Simulation summary

single Zn adatom on clean AlN(10-10); transition-state theory on rev-vdW-DF2 with r2SCAN+rVV10's prefactor (remark: the same calculation in r2SCAN+rVV10 missed its lab check on barriers); k_hop per path along the easiest direction (T = 25 °C): 2.7e+07 s⁻¹; k_hop per path along the easiest direction (T = 100 °C): 3.2e+08 s⁻¹; k_hop per path along the easiest direction (T = 250 °C): 5.3e+09 s⁻¹; k_hop per path along the easiest direction (T = 400 °C): 2.5e+10 s⁻¹
Cl-Si(100)(2×1) with one Si-Cl bond on each dimer atom, recoil ejection of Si from the surface, outward normal recoil of Si (4 Si-Si surface bonds, depth 3.15 Å below the top atom), cell area 1.18 nm², 0 K; DFT-r2SCAN (remark: this method missed its lab check on differences between elements' cohesive energies); frozen-geometry removal energy E_rem of neutral Si: 8.89 eV
In-Ga-Zn oxide (amorphous, 1:3:6 metal atomic ratio), Zn atom (bonded to 4 O; 3.69 Å from the defect) at an O vacancy holding two H (charge +2; as one H on metal and a hydroxyl; the missing O was bonded to 4 Zn; nearest metals Zn at 1.8 Å, Zn at 2.1 Å, Zn at 2.7 Å, Zn at 2.9 Å and Ga at 3.5 Å); HSE06 on r2SCAN geometries (remark: such values missed their lab check; a learned potential made the glass); ⁶⁷Zn quadrupolar coupling constant C_Q: 26.9 MHz
monoclinic HfO2, tin substituting for hafnium paired with interstitial oxygen, charge -1, spin 1/2, about C1 symmetry, nucleus: O with 2 O at 2.04 to 2.31 Å and 3 Hf at 2.10 to 2.34 Å, part of the defect and with the most spin; r2SCAN on HSE06 geometries (remark: this charge is never the stable one); e²qQ/h for ¹⁷O: -8.23 MHz; Voronoi spin population of the atom: 0.573 electrons
TiB2 in P6/mmm, Os migration by the interstitial mechanism; DFT-r2SCAN; Bader atomic charge of osmium in the transition-state configuration: -0.70 e; Os magnetic moment at the saddle point: 0 Bohr magnetons; relaxation volume at the saddle point: 25.6 Å³; minimum Os-Ti distance at the transition state: 1.99 Å; minimum Os-B distance at the transition state: 2.08 Å
Re in P63/mmc, free-standing 2.23 nm thick (0001) film, 10 atomic layers; DFT-r2SCAN (remark: not checked against measurements); formation energy per atom relative to the parent bulk crystal at 0 K: 0.225 eV atom⁻¹; energy relative to bulk, normalised to the nominal surface area (T = 0 K): 2.74 J/m2
Ti substituting for Al at the coincidence interface of Al3Sc(111) with Ti(0001), on the Al site 1.2 Å from the interface, 1 solute atom per 0.87 nm², 1:4 surface cell match, 0° rotation, Ti strained by -1.6% and -1.6%; DFT-r2SCAN (remark: not checked against measurements; an idealized interface, with no sites tried inside the Ti); segregation energy relative to a substitutional site in bulk Al3Sc (negative = favorable segregation): 0.08 eV
cubic C in Fd-3m, tin–vacancy pair, charge 0, spin 1, about D3d symmetry, nucleus: Sn with 6 C at 2.09 Å, part of the defect, 2.09 Å from the atom with the most spin; DD-PBE0 on HSE06 geometries; Voronoi spin population of the atom: 0.008 electrons
wurtzite GaN in P63mc, Re on Ga's site, charge +1, spin 1/2, about Cs symmetry, nucleus: Ga with 4 N at 1.94 to 1.97 Å, 3.34 Å from the atom with the most spin; DFT-HSE06 (remark: the isotropic part lacks core polarization); A_iso(⁶⁹Ga): -7.69 MHz; anisotropic part (A∥ − a_iso)/2 of the ⁶⁹Ga hyperfine interaction: -0.43 MHz
ZrN in Fm-3m, Ar trapped at a vacancy of N, Ar next to 6 Zr and 12 N; DFT-r2SCAN (remark: not checked against measurements; the small cell strains the interstitial, raising its energy); binding energy of interstitial argon to the vacancy excluding ZPE (positive for attraction): 4.34 eV; interstitial Ar–vacancy binding energy including zero-point energy (positive = attractive): 4.36 eV
the gas-phase abstraction Ta(CH3)3Cl2 + CF3 → Ta(CH2)(CH3)2Cl2 + CHF3; PBE0-D3(BJ)//ωB97X-D3(BJ) (remark: the same calculation in ωB97M-V missed its lab check on transition metals' reaction enthalpies); enthalpy of reaction at 298 K: -32.7 kJ/mol
SiCl4 on Si-terminated TaSi2(10-12) with 6.5 Br atoms per nm² preadsorbed, periodic surface cell of 1.53 square nanometres; r2SCAN+rVV10//rev-vdW-DF2 (remark: the same calculation in rev-vdW-DF2 missed its lab check on clean surfaces); adsorption energy (negative values indicate binding): -0.39 eV; change in adsorbate binding energy from the clean surface (positive = weakened, negative = strengthened): 0.03 eV
Zn replacing Hf near the interface of an amorphous HfO2 layer on amorphous InGaZn4O7, distance to interface 1 = 2.5 Å, in a-HfO2, O coordination number 7; DFT-r2SCAN (remark: one site in one model; involves a charge at which the stack's own anions bond to each other; not converged with the cell's size; the same calculation in HSE06 missed its lab check); +2/-2 trap level above the valence band edge of amorphous InGaZn4O7: 0.78 eV
non-crystalline GeS2, reaction Ge-S + NH3 → Ge-NH2 + H-S of one molecule with one Ge-S bond, scission of one 2.42 Å bond chosen for its low-energy product, with 2 S around the attacked germanium and 2 Ge subtending 89° at the leaving sulfur; r2SCAN+rVV10 (remark: barely checked against measurements; a learned potential made the glass; probably about 0.2 eV too low, to judge by coupled cluster on molecules; the highest of 2 saddles); activation energy E_a from the lowest-energy pre-reaction state at the bond: 0.92 eV
hydroxylated bixbyite Y2O3(111), with 3.1 bridging OH per nm², after replacing 3.1 OH per nm² by Br, removal of one surface atom as YBr3(g), 1.94 nm² cell; rev-vdW-DF2//r2SCAN+rVV10 (remark: not checked against measurements; an upper bound); lowest removal energy found among the sites, with any ligands supplied by the surface: 7.72 eV
antipolar o-HfO2 (Pbca) with 12.5% of cation sites occupied by Al and 6.25% by Mo, unstressed, disorder represented by a single Hf26Al4Mo2O64 quasirandom cell; HSE06 on r2SCAN+rVV10 geometries (remark: not checked against measurements); relative energy with respect to the ferroelectric Pca2_1 phase: 40.9 meV per formula unit